Formula & System & Functional & Result \\
\hline
first transition structure for hydrolytic scission of the Ga-As bond of Ga(OH)$_2$(H$_2$O)-AsH$_2$, a molecular model of GaAs, in water & 2 further explicit waters, in pure water, hydrolysis; at this point: H transfer & ωB97M-V/SMD//B3LYP-D4 & WBI(Ga–As_leaving) 0.78; IAO charge on the central Ga atom 1.14 e; leaving-arsenic IAO charge 0.10 e \\
the first intermediate in the aqueous cleavage of the Ga-As bond of Ga(OH)2(H2O)-AsH2 (a cluster model of GaAs) by H3PO4 & 1 further explicit water, etchant at 1 mol/L, a path on which the metal first binds the new group; at this point: with the bond whole and a new group other than water on the metal & ωB97M-V/SMD//B3LYP-D4 & WBI(Ga–As_leaving) 1.02; IAO charge on the central Ga atom 1.07 e; leaving-arsenic IAO charge -0.07 e \\
the second transition state in the aqueous oxidation of the Ga-As bond of Ga(OH)2(H2O)-AsH2 (a cluster model of GaAs) by H2O2 with H3O⁺ & 3 further explicit waters, etchant at 1 mol/L, its parts already together, multistep oxidation; at this point: 2 H transfers & ωB97M-V/SMD//B3LYP-D4 & WBI(Ga–As_leaving) 0.76; IAO charge on the central Ga atom 1.19 e; leaving-arsenic IAO charge 0.89 e \\
first-formed intermediate in the aqueous reaction of HBr with the GaAs model cluster GaCl$_2$(H$_2$O)-AsH$_2$ that cleaves the gallium–arsenic bond & 3 further explicit waters, etchant at 1 mol/L, its parts already together, a path on which the metal first binds the new group; at this point: with the bond whole and no new group other than water on the metal & ωB97M-V/SMD//B3LYP-D4 & WBI(Ga–As_leaving) 0.76; IAO charge on the central Ga atom 0.87 e; leaving-arsenic IAO charge 0.43 e \\
the second transition state in the aqueous cleavage of the Ga-As bond of Ga(OH)2(H2O)-AsH2 (a cluster model of GaAs) by water & 1 further explicit water, in pure water, hydrolysis; at this point: Ga-O forms and Ga-As breaks & ωB97M-V/SMD//B3LYP-D4 & WBI(Ga–As_leaving) 0.42; IAO charge on the central Ga atom 1.23 e; leaving-arsenic IAO charge 0.28 e; WBI(Ga–O, forming) 0.34 \\
the third transition state in the aqueous cleavage of the Ga-As bond of GaCl2(H2O)-AsH2 (a cluster model of GaAs) by H3PO4 & 3 further explicit waters, etchant at 1 mol/L, a path on which the metal first binds the new group; at this point: Ga-As breaks & ωB97M-V/SMD//B3LYP-D4 & WBI(Ga–As_leaving) 0.28; IAO charge on the central Ga atom 0.97 e; leaving-arsenic IAO charge 0.22 e \\